When Ge11As19Se70 glass (at.%) is calculated with r2SCAN+rVV10 (remark: a learned potential made the glass; this method failed its lab check; its conductivities tend to be low), the κ_AF at 100 K is 0.126 W/(m K), the κ_AF at 150 K is 0.133 W/(m K), the κ_AF at 200 K is 0.137 W/(m K), the κ_AF at 250 K is 0.138 W/(m K), the κ_AF at 400 K is 0.141 W/(m K) and the κ_AF at 500 K is 0.141 W/(m K). When non-crystalline Fe70Mo12B18 (at.%) is calculated with r2SCAN (remark: a learned potential made the glass; this method failed its lab check), the κ_lat at T = 300 K is 0.86 W/(m K).